{"compound": "a-As37Ge31S32", "method": "r2SCAN+rVV10", "remark": "a learned potential made the glass; this method failed its lab check; its conductivities tend to be low", "harmonic (Allen-Feldman) thermal conductivity at 600 K [W m⁻¹ K⁻¹]": 0.214}
{"compound": "a-Ge46Si17Se37", "method": "r2SCAN with HSE06's shift", "remark": "a learned potential made the glass", "index of refraction at 1550 nm": 3.770}